First-principles data

formula, space group, case, functional, result
Zr2FeZn3, P63/mmc, -, GGA-PBEsol, lowest q = 0 optical phonon frequency ν_opt (minus sign if imaginary) 97.59 cm⁻¹
MoNi9As2, "P4/mmm, tetragonal", +3.6% equibiaxial strain in (110), SevenNet-l3i5 (machine-learned potential), atomic volume 12 A^3/atom